Calculated properties

Crystal & Case & Theory & Remark & Valence band maximum below the vacuum level [eV] \\
\hline
SnSSe & atomically thin sheet & DFT (PBEsol) & doubtful & 6.00 \\
Ga$_{2}$TeSe & atomically thin sheet & HSE06@PBE & doubtful & 5.51 \\
W$_{3}$Se$_{5}$S & atomically thin sheet, biaxially strained in plane by +1% & HSE06@PBE & doubtful & 5.26 \\
Bi$_{2}$PCl$_{2}$I & atomically thin sheet & revPBE+D3(BJ) & - & 4.99 \\
ScSbSeTe$_{2}$ & atomically thin sheet & hybrid DFT (HSE06) & - & 5.67 \\
InTeI & atomically thin sheet, +0.75% uniaxial strain along the shortest lattice vector & DFT (PBE) & - & 6.19 \\
SnGeHf$_{2}$O$_{6}$ & atomically thin sheet, biaxially strained in plane by +1.5% & PBE0@PBE & doubtful & 6.93 \\
ScSbSe$_{2}$Te & atomically thin sheet & TPSS & doubtful & 4.72 \\